{"compound": "CoSi2", "space_group": "#225", "system": "substrate-free layer, 0.71 nm thick, parallel to the (100) plane, ordered array of 7.1 oxygen adatoms per nm² on the upper face of 5 atomic layers ending in silicon on both sides", "method": "r2SCAN meta-GGA", "adsorption height of O relative to the highest film atom [Å]": 1.14, "shortest O–Si adsorbate–substrate distance [Å]": 1.73}
{"compound": "AlNi", "space_group": "#221", "system": "substrate-free layer, 1.07 nm thick, parallel to the (111) plane, ordered array of 7.1 oxygen adatoms per nm² on the upper face of 13 atomic layers ending in aluminum on both sides", "method": "r2SCAN meta-GGA", "adsorption height of O relative to the highest film atom [Å]": 0.32, "shortest O–Ni adsorbate–substrate distance [Å]": 1.99, "shortest O–Al adsorbate–substrate distance [Å]": 2.05}
{"compound": "MoSi2", "space_group": "#139", "system": "substrate-free layer, 1.13 nm thick, parallel to the (110) plane, 5-atomic-layer slab, ordered O adsorption on the top side at a coverage of 5.6 × 10¹⁴ atoms/cm²", "method": "r2SCAN meta-GGA", "adsorption height of O relative to the highest film atom [Å]": 1.18, "shortest O–Si adsorbate–substrate distance [Å]": 1.81, "shortest O–Mo adsorbate–substrate distance [Å]": 2.23}
{"compound": "TiSi2", "space_group": "#70", "system": "substrate-free layer, 0.64 nm thick, parallel to the (001) plane, 3-atomic-layer slab with an ordered overlayer of 5.1 O atoms per nm² adsorbed on its upper surface, axes chosen so that a < b < c", "method": "r2SCAN meta-GGA", "adsorption height of O relative to the highest film atom [Å]": 1.08, "shortest O–Si adsorbate–substrate distance [Å]": 1.70, "shortest O–Ti adsorbate–substrate distance [Å]": 1.90}
{"compound": "Ir", "space_group": "#225", "system": "substrate-free layer, 1.11 nm thick, parallel to the (111) plane, 5-atomic-layer slab, ordered O adsorption on the top side at a coverage of 7.8 × 10¹⁴ atoms/cm²", "method": "r2SCAN meta-GGA", "adsorption height of O relative to the highest film atom [Å]": 1.23, "shortest O–Ir adsorbate–substrate distance [Å]": 2.02}
{"compound": "Al2Cu", "space_group": "#140", "system": "substrate-free layer, 1.84 nm thick, parallel to the (110) plane, 17-atomic-layer slab with two Al-terminated surfaces, each cleaved 1.35 Å above the underlying Al layer, top side carrying an ordered O adlayer of 4.9 × 10¹⁴ atoms/cm²", "method": "r2SCAN meta-GGA", "adsorption height of O relative to the highest film atom [Å]": -0.020, "shortest O–Al adsorbate–substrate distance [Å]": 1.79}
{"compound": "AlRu", "space_group": "#221", "system": "substrate-free layer, 1.05 nm thick, parallel to the (110) plane, 5-atomic-layer slab, ordered O adsorption on the top side at a coverage of 7.9 × 10¹⁴ atoms/cm²", "method": "r2SCAN meta-GGA", "remark": "magnetic here, unlike the bulk, perhaps spuriously", "adsorption height of O relative to the highest film atom [Å]": 0.87, "shortest O–Al adsorbate–substrate distance [Å]": 1.80, "shortest O–Ru adsorbate–substrate distance [Å]": 2.15}
{"compound": "RhAl", "space_group": "Pm-3m", "system": "free-standing 0.63 nm thick (110) film, 3 atomic layers, with 8 O atoms/nm² adsorbed in an ordered layer on the top face", "method": "r2SCAN meta-GGA", "adsorption height of O relative to the highest film atom [Å]": 0.88, "shortest O–Al adsorbate–substrate distance [Å]": 1.78, "shortest O–Rh adsorbate–substrate distance [Å]": 2.21}